Simulation summary

LaZnIn [P6_3mc]
functional: DFT-PBEsol
average DOS within approximately ±0.4 eV of the Fermi level: 0.396 states/eV per atom

Mg2CrMn3S8 [R-3m], neutral Mn monovacancy (V_{Mn}), 28-atom simulation cell
functional: DFT-PBEsol
average DOS within approximately ±0.4 eV of the Fermi level: 0.528 states/eV per atom
spin polarisation near the Fermi level: -29.11 %
net magnetic moment of the simulation cell (spin only): 18.48 μ_B
maximum atom-resolved spin moment: 2.717 μ_B

RbO8 [P4/mmm]
functional: DFT (LDA)
average DOS within approximately ±0.4 eV of the Fermi level: 0.401 states/eV per atom

Ag2SbTe2Se [Cmc2_1]
functional: r²SCAN-L
average DOS within approximately ±0.4 eV of the Fermi level: 0.624 states/eV per atom

La5Ir2O12 [C2/m], Mn-for-Ir substitution (Mn_{Ir}), 1/4 substitution
functional: DFT-r2SCAN
average DOS within approximately ±0.4 eV of the Fermi level: 0.164 states/eV per atom
spin polarisation near the Fermi level: 14.14 %
net magnetic moment of the simulation cell (spin only): 1.996 μ_B
maximum atom-resolved spin moment: 2.667 μ_B

HfZrNbN3 [P-6m2], neutral Zr monovacancy (V_{Zr}), 48-atom simulation cell
functional: HSE12s
average DOS within approximately ±0.4 eV of the Fermi level: 0.227 states/eV per atom

InAlPSb [P3m1], Bi-for-Sb substitution (Bi_{Sb}), 11.1% Bi substitution
functional: MS-B86bl
average DOS within approximately ±0.4 eV of the Fermi level: 0.091 states/eV per atom

Pt3Ag3Te8 [R-3m], I-for-Te substitution (I_{Te}) (next to 1 Ag and 3 Pt), 1/16 substitution
functional: DFT-PBEsol
average DOS within approximately ±0.4 eV of the Fermi level: 0.551 states/eV per atom

ZrSnPt3Se10 [P3m1], neutral Pt monovacancy (V_{Pt}) (site 2 of 3), 45-atom simulation cell
functional: r²SCAN+D3(BJ)
average DOS within approximately ±0.4 eV of the Fermi level: 0.288 states/eV per atom

GdPdCd [P-62m]
functional: PBEsol+SOC
average DOS within approximately ±0.4 eV of the Fermi level: 1.109 states/eV per atom
maximum atom-resolved spin moment: 6.782 μ_B
highest atom-resolved orbital moment mL in absolute value: 0.081 μ_B

Ru7Rh2Ni [P3m1]
functional: DFT-PBEsol
average DOS within approximately ±0.4 eV of the Fermi level: 1.029 states/eV per atom

TiIr2 [C2/m], Pt-for-Ir substitution (Pt_{Ir}) (next to 7 Ir and 5 Ti), 1/24 substitution
functional: r²SCAN+rVV10
average DOS within approximately ±0.4 eV of the Fermi level: 0.555 states/eV per atom

IrCuAl2 [Cmme], Ge substituting for Al (14-fold site), 1 in 24
functional: SOGGA11
average DOS within approximately ±0.4 eV of the Fermi level: 0.147 states/eV per atom

EuAl2Ge2 [P-3m1], neutral antisite Al on the Eu sublattice (Al_{Eu}), 30-atom simulation cell
functional: PBEsol+U
average DOS within approximately ±0.4 eV of the Fermi level: 0.229 states/eV per atom
spin polarisation near the Fermi level: 16.40 %
net magnetic moment of the simulation cell (spin only): 35.2 μ_B
maximum atom-resolved spin moment: 6.730 μ_B

trinickel silicide [I4/mmm]
functional: DFT-r2SCAN
average DOS within approximately ±0.4 eV of the Fermi level: 0.918 states/eV per atom

YPt2Al3 [P-3m1], neutral N at an interstitial site (N_{i}), 54-atom simulation cell
functional: HSE12s
average DOS within approximately ±0.4 eV of the Fermi level: 0.288 states/eV per atom

Ag3Cu4 [R3]
functional: LDA+SOC
average DOS within approximately ±0.4 eV of the Fermi level: 0.288 states/eV per atom

Ta4VN5 [P-6m2], neutral antisite vanadium on the Ta sublattice (site 2 of 2), 40-atom simulation cell
functional: DFT-HSE06
average DOS within approximately ±0.4 eV of the Fermi level: 0.043 states/eV per atom

Pd7BiAs2 [Fmmm], neutral Pd monovacancy (V_{Pd}) (10-fold site), 30-atom simulation cell
functional: DFT-r2SCAN
average DOS within approximately ±0.4 eV of the Fermi level: 0.456 states/eV per atom

Co2AlSi2 [P-3m1], Cu-for-Co substitution (Cu_{Co}), 1/12 substitution
functional: DFT-r2SCAN
average DOS within approximately ±0.4 eV of the Fermi level: 0.257 states/eV per atom

Nb2W2Ge3Si5 [Pmm2], As-for-Ge substitution (As_{Ge}) (site 2 of 3), 1/6 substitution
functional: vdW-DF-cx
average DOS within approximately ±0.4 eV of the Fermi level: 0.277 states/eV per atom

rock-salt ZrC [Fm-3m]
functional: DFT (LDA)
average DOS within approximately ±0.4 eV of the Fermi level: 0.162 states/eV per atom

ScZrRuFe [F-43m], Hf-for-Zr substitution (Hf_{Zr}), 1/8 substitution
functional: DFT-r2SCAN
remark: doubtful
average DOS within approximately ±0.4 eV of the Fermi level: 0.802 states/eV per atom

copper(II) oxide [P4_2/mmc]
functional: DFT-PBEsol
average DOS within approximately ±0.4 eV of the Fermi level: 0.568 states/eV per atom

TiV2Mn [Immm]
functional: vdW-DF
average DOS within approximately ±0.4 eV of the Fermi level: 1.127 states/eV per atom

Zr2AgSe4 [I4_1/amd], Hf-for-Zr substitution (Hf_{Zr}), 1/8 substitution
functional: DFT-PBEsol
average DOS within approximately ±0.4 eV of the Fermi level: 0.422 states/eV per atom

Ba3MgO [Pm-3m], N-for-O substitution (N_{O}), 1/8 substitution
functional: rev-vdW-DF2
remark: doubtful: the cell isn't fully relaxed
average DOS within approximately ±0.4 eV of the Fermi level: 0.847 states/eV per atom

LaPdIn [P31m], neutral Pd-on-La antisite, 27-atom cell
functional: DFT-HSE06
average DOS within approximately ±0.4 eV of the Fermi level: 0.529 states/eV per atom

MgZr4InC2 [P-6m2]
functional: DFT (LDA)
average DOS within approximately ±0.4 eV of the Fermi level: 0.556 states/eV per atom

Zr3GeSi [C2/m], Sb-for-Si substitution (Sb_{Si}), 1/6 substitution
functional: r²SCAN+SOC
average DOS within approximately ±0.4 eV of the Fermi level: 0.665 states/eV per atom

ZrV4Ru5 [P4/mmm], neutral Zr monovacancy (v_{Zr}), 40-atom simulation cell
functional: DFT-HSE06
average DOS within approximately ±0.4 eV of the Fermi level: 0.878 states/eV per atom

TiSbTe [C2/m]
functional: DFT-HSE06
remark: doubtful: the average over energy may be far from the value at the Fermi level itself, and can even change the other way
average DOS within approximately ±0.4 eV of the Fermi level: 0.172 states/eV per atom